{"compound": "transition state 2 in the cleavage of the Si-Si bond of Si(OH)₃-SiF₃, a cluster model of Si, by H2O in aqueous solution", "system": "3 further explicit waters, in pure water, associative path; at this point: Si-Si breaks and H transfer", "method": "ωB97M-V/SMD//B3LYP-D4", "Wiberg index of the scissile Si–Si bond to the leaving group": 0.30, "q_IAO(central Si) [e]": 1.82, "IAO charge on the leaving Si [e]": 1.13}
{"compound": "TS2 for aqueous cleavage of the Si-Si bond of Si(OH)₃-SiF₃ (silicon cluster model) by HF", "system": "3 further explicit waters, etchant at 1 mol/L, associative path; at this point: Si-Si breaks", "method": "ωB97M-V/SMD//B3LYP-D4", "Wiberg index of the scissile Si–Si bond to the leaving group": 0.36, "q_IAO(central Si) [e]": 1.83, "IAO charge on the leaving Si [e]": 1.17}
{"compound": "second transition state in the aqueous oxidation of the Si-Si bond of Si(OH)3-Si(SiH3)(GeH3)2 (a cluster model of SiGe) by H2O2", "system": "3 further explicit waters, etchant at 1 mol/L, multistep oxidation; at this point: Si-O forms, Si-Si breaks, O-O breaks and 2 H transfers", "method": "ωB97M-V/SMD//B3LYP-D4", "Wiberg index of the scissile Si–Si bond to the leaving group": 0.62, "q_IAO(central Si) [e]": 1.65, "IAO charge on the leaving Si [e]": -0.12}
{"compound": "intermediate in the aqueous oxidation of the Si-Si bond of SiH3-SiH3 (a cluster model of silicon) by HO2⁻", "system": "4 further explicit waters, etchant at 1 mol/L, multistep oxidation; at this point: adduct", "method": "ωB97M-V/SMD//B3LYP-D4", "Wiberg index of the scissile Si–Si bond to the leaving group": 0.97, "q_IAO(central Si) [e]": 0.52, "IAO charge on the leaving Si [e]": 0.33, "bond order (Wiberg) of the new Si–O linkage": 0.31}